DFT results

Zr₅NbC₅ (zirconium niobium carbide) (space group C2/m) was studied in r²SCAN, where its DOS within ~0.4 eV of EF equals 0.315 states/eV per atom.

Within LDA, the (001) surface of K2IrBr6 (space group C2/m) (11.9 Å film) is found to have a workfunction of 5.7 eV.

Within GGA-PBEsol, the Ti-Au-Zn compound TiAu₄Zn₃ (space group P4/mmm) is found to have a DOS within ~0.4 eV of EF of 0.493 states/eV per atom.

Within HSE03, Pb₄SnS₄Se(010) surface (space group Cm) (thickness t = 6.3 Å) is found to have a conduction band minimum below the vacuum level of 3.7 eV.

Within r²SCAN, the (110) face of Hf-Ti-Fe-Ir compound HfTiFeIr (space group F4̄3m) (thickness t = 4.4 Å) (remark: doubtful: it includes the strain energy of another functional's geometry) is found to have a surface energy per unit area of 2.1 J m-2.

Within HSE12s+SOC, the (010) surface of Au3GaSn (space group P21/m) (8.4 Å film) is found to have a workfunction of 4.7 eV.

Within revTPSS, CsRbLiSb (cesium rubidium lithium antimonide) (space group P2₁/m) (remark: doubtful) is found to have a directional harmonic mean hole mass ⟨1/mh*⟩⁻¹ of 2.239 mₑ.

Within GGA-PBEsol, AgBiF₄ (silver bismuth fluoride) (space group P4/mmm) is found to have an electron effective mass of 0.48 mₑ.

Within HSE, γ-MoC (space group P-6m2) is found to have a DOS within ~0.4 eV of EF of 0.164 states/eV per atom.

Within optB88-vdW, CdZnSeTe(010) surface (space group Cc) (thickness t = 8.6 Å) is found to have a conduction band minimum below the vacuum level of 4.0 eV.

Within r²SCAN, Ba₄AuPSeS (space group Pm) is found to have a cell volume per atom of 36 Å³/atom.

Within HSE, Se substituting for S in Sc2S (space group P63mc) (1 in 8) is found to have a substitutional energy of 0.8 eV.

Cs₂Rb₂OAt₂(100) surface (space group I4/mmm) (thickness t = 11.3 Å) was studied in PET-MAD-S 1.6 (machine-learned potential), where its surface energy per unit area equals 0.2 J m-2.

A neutral Ga-on-Ni antisite defect (GaNi) (site 1 of 3) in Y₂Ni₄Ga₃Si (yttrium nickel gallium silicide) (space group P4̄m2) (relative to the pure elements, supercell of 30 atoms) was studied in r2SCAN+rVV10, where its formation energy equals -0.2 eV.

A free-standing 2D crystal of Pd₂Se₃ (palladium selenide) (space group Cmcm) (1 layer thick) was studied in GW (G0W0 from r2SCAN), where its calculated Eg equals 1.4 eV.

Substitutional Pb on the In site (PbIn) (site 7 of 7) in In₇P₂As₄Sb (space group Cm) (1 out of 21) was studied in LDA (remark: doubtful: it includes the strain energy of another functional's geometry), where its substitutional energy equals 1.0 eV.